Computed values

1. elemental silicon (Si), substitutional boron dopant adjacent to a substitutional sulfur dopant, charge 0, spin 1/2, about C3v symmetry, nucleus: Si with 4 Si at 2.35 to 2.38 Å, 3.79 Å from the atom with the most spin, mean of 6 alike: DD-PBE0 on HSE06 geometries (remark: probably depends on the cell's size; the isotropic part lacks core polarization) ²⁹Si isotropic hyperfine coupling constant -7.87 MHz, ²⁹Si anisotropic hyperfine parameter b (with A∥ = a + 2b) -0.90 MHz